{"compound": "monoclinic HfO2", "system": "calcium–copper complex (Ca_Hf–Cu_i), charge +2, spin 1/2, about C1 symmetry, nucleus: Hf with 7 O at 2.07 to 2.18 Å, 2.07 Å from the atom with the most spin", "method": "HSE06", "remark": "the isotropic part lacks core polarization", "¹⁷⁷Hf principal hyperfine coupling constant (smallest in magnitude) [MHz]": -20.1, "¹⁷⁷Hf principal hyperfine coupling constant (middle by magnitude) [MHz]": -22.3, "hafnium-177 hyperfine interaction tensor eigenvalue farthest from zero [MHz]": -23.3}